First-principles data

With r2SCAN, we obtain for Cd3AlGa2Bi3Te3 (Cm, No. 8) (56% unlike-species pairs, Cm ordering) a mean atomic volume of 33.6 Å3/atom. With PET-MAD-S 1.6 (machine-learned potential), we obtain for Mg3SnSe2Te2 (R3m, No. 160) a mean atomic volume of 25.0 Å3/atom.